Computed values

At the r²SCAN level, MgGaAlSe2TeS (space group P1) (P1 order with 50% unlike pairs) shows a total energy minus that of the P1 configuration in which 100% of pairs are unlike of 8.467 meV/atom.

According to r²SCAN, tetragonal PtPb2O2F2 (space group No. 139) (using the Ba2PtO2F2 cell parameters) has a DOS within ~0.2 eV of E_F of 0.390 states/eV per atom.